First-principles data

With PBE0-D3(BJ)/SMD//B3LYP-D4, we obtain for HF2⁻-induced splitting of the Zr–N bond in the oxidized zirconium nitride surface model ZrF3-NHZr(OH)3 under aqueous conditions (1 M etchant, 3 more waters treated explicitly, bond from the metal to the incoming group forms first) (remark: this method missed its lab check; the metal has fewer neighbors than in many solids, so may react far more easily than its film; the metal may hold too few waters; ωB97M-V's barriers on metals are below measured ones; forms with a further bridge, which can be much lower, were left out) a Gibbs energy barrier at 25 °C (largest rise from the reactants or any minimum reached first) of 63.2 kJ/mol and a log10 of the Eyring rate per bond in s⁻¹ (25 °C, 1 mol/L of etchant) of 1.7. With ωB97M-V/C-PCM//B3LYP-D4, we obtain for the aqueous acid etch step on an oxidized Zr nitride surface (cluster ZrF3-NHZr(OH)3, Zr-N bond hydrolyzed with H3O⁺) (microsolvated by 3 additional H2O, c(etchant) = 1 mol/L, bond hydrolysis) (remark: this method missed its lab check; the metal has fewer neighbors than in many solids, so may react far more easily than its film; the metal may hold too few waters; ωB97M-V's barriers on metals are below measured ones; forms with a further bridge, which can be much lower, were left out) a Gibbs energy barrier at 25 °C (largest rise from the reactants or any minimum reached first) of 76.3 kJ/mol and a log10 of the Eyring rate per bond in s⁻¹ (25 °C, 1 mol/L of etchant) of -0.6. Calculations on the aqueous cleavage of the In-N bond of In(NH2)2(NH3)-NHIn(NH2)2(NH3) (a cluster model of InN) by F⁻ (3 further explicit waters, etchant at 1 mol/L, a path on which the metal first binds the new group) with ωB97M-V/SMD//B3LYP-D4 (remark: this method missed its lab check; the metal has fewer neighbors than in many solids, so may react far more easily than its film; the metal may hold too few waters; ωB97M-V's barriers on metals are below measured ones; forms with a further bridge, which can be much lower, were left out) yield a Gibbs energy barrier at 25 °C (largest rise from the reactants or any minimum reached first) of 43.3 kJ/mol and a log10 of the Eyring rate per bond in s⁻¹ (25 °C, 1 mol/L of etchant) of 5.2. With r2SCAN-D4/SMD//B3LYP-D4, we obtain for the aqueous cleavage of the Si-Ge bond of Si(GeH3)(SiH3)(OH)-GeH3 (a cluster model of SiGe) by HF (3 further explicit waters, etchant at 1 mol/L, an alternative to the lowest path found, associative path) (remark: this method missed its lab check; rough, as a constrained structure stands in for a saddle; ωB97M-V's barriers for Ge and SiGe are far above those from measured etch rates) a Gibbs energy barrier at 25 °C (largest rise from the reactants or any minimum reached first) of 72.4 kJ/mol. Calculations on the aqueous cleavage of the Si-C bond of Si(OSiH3)2(OH)-CH3 (a cluster model of a low-k organosilicate) by water (helped by ethylenediamine) (3 further explicit waters, etchant at 1 mol/L, associative path) with ωB97M-V/SMD//B3LYP-D4 (remark: this method missed its lab check) yield a Gibbs energy barrier at 25 °C (largest rise from the reactants or any minimum reached first) of 153.0 kJ/mol, a log10 of the Eyring rate per bond in s⁻¹ (25 °C, 1 mol/L of etchant) of -14.0 and a log10 of the second-order Eyring rate constant per bond in L mol⁻¹ s⁻¹ (25 °C, dilute limit) of -14.0. Calculations on Si–O bond cleavage in SiF3-OSiH3 (a cluster model of SiO2) by OH⁻ in aqueous solution (associative pathway, 2 additional explicit waters, etchant concentration 1 mol/L) with LC-ωPBE-D3(BJ)/SMD//B3LYP-D4 (remark: this method missed its lab check) yield a Gibbs energy barrier at 25 °C (largest rise from the reactants or any minimum reached first) of 67.2 kJ/mol and a log10 of the Eyring rate per bond in s⁻¹ (25 °C, 1 mol/L of etchant) of 1.0. With r2SCAN-D4/SMD//B3LYP-D4, we obtain for Si-N bond breaking by acid hydrolysis (H3O⁺ in water, Si3N4 cluster model SiF3-NHSi(OH)3) (associative pathway, 3 additional explicit waters, etchant concentration 1 mol/L) (remark: this method missed its lab check; ωB97M-V's Si-N barriers are far below those from measured etch rates) a Gibbs energy barrier at 25 °C (largest rise from the reactants or any minimum reached first) of 49.9 kJ/mol and a log10 of the Eyring rate per bond in s⁻¹ (25 °C, 1 mol/L of etchant) of 4.0. Calculations on aq. H2O2 oxidation of Ga(OH)2(H2O)-AsH2 (Ga-As bond, GaAs cluster model) (stepwise oxidative pathway, 1 M etchant, 6 added explicit waters) with ωB97M-V/C-PCM//B3LYP-D4 (remark: this method missed its lab check; probably too high, as this functional overestimates saddles with a long O-O bond; the metal has fewer neighbors than in many solids, so may react far more easily than its film; the metal may hold too few waters; ωB97M-V's barriers on metals are below measured ones) yield a Gibbs energy barrier at 25 °C (largest rise from the reactants or any minimum reached first) of 115.8 kJ/mol and a log10 of the Eyring rate per bond in s⁻¹ (25 °C, 1 mol/L of etchant) of -7.5. With ωB97M-V/SMD//B3LYP-D4, we obtain for the oxidation of the Si-Si bond in the SiH3-SiH3 cluster (a model for silicon) by Cl2 in aqueous medium (single-step oxidation in 1 M etchant, 3 extra water molecules treated explicitly) (remark: this method missed its lab check) a Gibbs energy barrier at 25 °C (largest rise from the reactants or any minimum reached first) of 98.9 kJ/mol, a log10 of the Eyring rate per bond in s⁻¹ (25 °C, 1 mol/L of etchant) of -4.5 and a log10 of the second-order Eyring rate constant per bond in L mol⁻¹ s⁻¹ (25 °C, dilute limit) of -4.5. With r2SCAN-D4/SMD//B3LYP-D4, we obtain for the aqueous cleavage of the B-O bond of B(OH)2-OSi(OH)3 (a cluster model of borosilicate glass) by water (2 further explicit waters, in pure water, an alternative to the lowest path found, associative path) (remark: this method missed its lab check) a Gibbs energy barrier at 25 °C (largest rise from the reactants or any minimum reached first) of 58.4 kJ/mol. With PBE0-D3(BJ)/SMD//B3LYP-D4, we obtain for the cleavage by HF with H3PO4 of the Si–O bond of Si(NH2)(OH)2–OSiH3, a silicon oxynitride cluster, in aqueous medium (reactants plus 3 explicit H2O, preformed etchant complex conc. 1 M, associative mechanism, alt. to lowest path found) (remark: this method missed its lab check) a Gibbs energy barrier at 25 °C (largest rise from the reactants or any minimum reached first) of 55.0 kJ/mol. With LC-ωPBE-D3(BJ)/SMD//B3LYP-D4, we obtain for Si-Si bond cleavage in SiF3-SiH2OH (a cluster model of silicon) by HF in aqueous solution (associative pathway, 3 additional explicit waters, etchant concentration 1 mol/L) (remark: this method missed its lab check) a Gibbs energy barrier at 25 °C (largest rise from the reactants or any minimum reached first, even off the path) of 105.9 kJ/mol and a log10 of the Eyring rate per bond in s⁻¹ (25 °C, 1 mol/L of etchant) of -5.8. Calculations on the aqueous cleavage of the Si-N bond of Si(NH2)2(OH)-N(SiH3)2 (a cluster model of silicon nitride) by H2PO4⁻ (3 further explicit waters, etchant at 1 mol/L, an alternative to the lowest path found, associative path) with LC-ωPBE-D3(BJ)/SMD//B3LYP-D4 (remark: this method missed its lab check; ωB97M-V's Si-N barriers are far below those from measured etch rates) yield a Gibbs energy barrier at 25 °C (largest rise from the reactants or any minimum reached first) of 30.4 kJ/mol. Calculations on H3O⁺-assisted cleavage of the Ge–O bond by HF in water for the GeF3-OGe(OH)3 cluster model of GeO2 (3 more waters included explicitly, 1 mol dm⁻³ etchant with its components already associated, proceeds associatively) with ωB97M-V/C-PCM//B3LYP-D4 (remark: this method missed its lab check) yield a Gibbs energy barrier at 25 °C (largest rise from the reactants or any minimum reached first) of 48.5 kJ/mol and a log10 of the Eyring rate per bond in s⁻¹ (25 °C, 1 mol/L of preassociated etchant) of 4.3. Calculations on the breaking of the Si-O bond in Si(OH)3-OH with HF2⁻ as the aqueous etching species (associative pathway, 2 additional explicit waters, etchant concentration 1 mol/L) with r2SCAN-D4/SMD//B3LYP-D4 (remark: this method missed its lab check) yield a Gibbs energy barrier at 25 °C (largest rise from the reactants or any minimum reached first) of 46.7 kJ/mol and a log10 of the Eyring rate per bond in s⁻¹ (25 °C, 1 mol/L of etchant) of 4.6. With DLPNO-CCSD(T)/CBS//B3LYP-D4 plus ωB97M-V/SMD solvation, we obtain for Si-C scission of SiF3-C2H5 by HF2⁻ in water, modelling a low-k film before or after plasma exposure (3 extra explicit H2O, [etchant] = 1 M, associative alternative to the lowest pathway found) (remark: this method missed its lab check) a Gibbs energy barrier at 25 °C (largest rise from the reactants or any minimum reached first) of 127.8 kJ/mol. Calculations on the aqueous-phase peracetic acid oxidation of the Si-Ge bond in a Si(GeH3)(SiH3)(OH)-GeH3 cluster representing SiGe (stepwise oxidative pathway, 1 M etchant, 3 added explicit waters) with LC-ωPBE-D3(BJ)/SMD//B3LYP-D4 (remark: this method missed its lab check; ωB97M-V's barriers for Ge and SiGe are far above those from measured etch rates) yield a Gibbs energy barrier at 25 °C (largest rise from the reactants or any minimum reached first) of 106.7 kJ/mol and a log10 of the Eyring rate per bond in s⁻¹ (25 °C, 1 mol/L of etchant) of -5.9. With PBE0-D3(BJ)/SMD//B3LYP-D4, we obtain for aqueous Si–N bond cleavage in Si(NHSiH3)3-NH2 (Si3N4 cluster model) by H2O with the assistance of HF (associative pathway, 3 additional explicit waters, etchant concentration 1 mol/L) (remark: this method missed its lab check; another of the molecules may react from a side branch more easily; ωB97M-V's Si-N barriers are far below those from measured etch rates) a Gibbs energy barrier at 25 °C (largest rise from the reactants or any minimum reached first) of 51.0 kJ/mol and a log10 of the Eyring rate per bond in s⁻¹ (25 °C, 1 mol/L of etchant) of 3.9. Calculations on HF-mediated Zn–S bond scission in the ZnS model cluster Zn(OH)(H2O)2-SH in water (1 M etchant, 3 more waters treated explicitly, bond from the metal to the incoming group forms first) with ωB97M-V/C-PCM//B3LYP-D4 (remark: this method missed its lab check; the metal has fewer neighbors than in many solids, so may react far more easily than its film; the metal may hold too few waters; ωB97M-V's barriers on metals are below measured ones) yield a Gibbs energy barrier at 25 °C (largest rise from the reactants or any minimum reached first) of 65.5 kJ/mol and a log10 of the Eyring rate per bond in s⁻¹ (25 °C, 1 mol/L of etchant) of 1.3. Calculations on the cleavage of the Si–O bond in the cluster model Si(NH2)(OH)2–OSiH3 of silicon oxynitride by two HF in water (3 more waters included explicitly, 1 mol dm⁻³ etchant with its components already associated, proceeds associatively) with r2SCAN-D4/SMD//B3LYP-D4 (remark: this method missed its lab check; probably overstates the barrier, as another protonated group would leave first) yield a Gibbs energy barrier at 25 °C (largest rise from the reactants or any minimum reached first) of 41.7 kJ/mol and a log10 of the Eyring rate per bond in s⁻¹ (25 °C, 1 mol/L of preassociated etchant) of 5.5. With LC-ωPBE-D3(BJ)/SMD//B3LYP-D4, we obtain for aqueous Si–N hydrolysis (cluster: SiF3-NHBH2, model for: SiBN, reagent: H2O, assisting species: H3PO4) (associative pathway, 3 additional explicit waters, etchant concentration 1 mol/L) (remark: this method missed its lab check; ωB97M-V's Si-N barriers are far below those from measured etch rates) a Gibbs energy barrier at 25 °C (largest rise from the reactants or any minimum reached first) of 58.9 kJ/mol and a log10 of the Eyring rate per bond in s⁻¹ (25 °C, 1 mol/L of etchant) of 2.5. Calculations on the aqueous Y(OH)F(H2O)-OY(OH)2(H2O) + F⁻ reaction (Y–O cleavage, Y2O3 cluster model) (1 M etchant, 3 more waters treated explicitly, bond from the metal to the incoming group forms first) with PBE0-D3(BJ)/SMD//B3LYP-D4 (remark: this method missed its lab check; rough, as its top isn't a saddle; the metal has fewer neighbors than in many solids, so may react far more easily than its film; the metal may hold too few waters; ωB97M-V's barriers on metals are below measured ones; forms with a further bridge, which can be much lower, were left out) yield a Gibbs energy barrier at 25 °C (largest rise from the reactants or any minimum reached first) of 32.1 kJ/mol and a log10 of the Eyring rate per bond in s⁻¹ (25 °C, 1 mol/L of etchant) of 7.2. With PBE0-D3(BJ)/SMD//B3LYP-D4, we obtain for Si-Si back-bond oxidation of edge Si(OH)2-Si on an H-saturated Si10 cluster mimicking a (100) silicon face, by H2O2 and F⁻ in water (3 additional explicit waters, 1 M preassociated etchant, alternative (not the lowest) path, multistep oxidation) (remark: this method missed its lab check) a Gibbs energy barrier at 25 °C (largest rise from the reactants or any minimum reached first) of 63.2 kJ/mol. With ωB97M-V/C-PCM//B3LYP-D4, we obtain for the aqueous wet-etch step in which water breaks the Si-F bond of the post-halogen-etch silicon model cluster Si(SiH3)3-F (6 additional explicit water molecules, pure water, associative pathway, not the lowest one found) (remark: this method missed its lab check; rough, as a constrained structure stands in for a saddle) a Gibbs energy barrier at 25 °C (largest rise from the reactants or any minimum reached first) of 70.6 kJ/mol. With r2SCAN-D4/SMD//B3LYP-D4, we obtain for the wet-etch step in which aqueous OH⁻ with N(CH3)4⁺ cleaves the Ge-Ge bond of Ge(OH)3-GeH3 (cluster model of Ge) (3 more waters included explicitly, 1 mol dm⁻³ etchant with its components already associated, proceeds associatively) (remark: this method missed its lab check; ωB97M-V's barriers for Ge and SiGe are far above those from measured etch rates) a Gibbs energy barrier at 25 °C (largest rise from the reactants or any minimum reached first) of 55.4 kJ/mol and a log10 of the Eyring rate per bond in s⁻¹ (25 °C, 1 mol/L of preassociated etchant) of 3.1.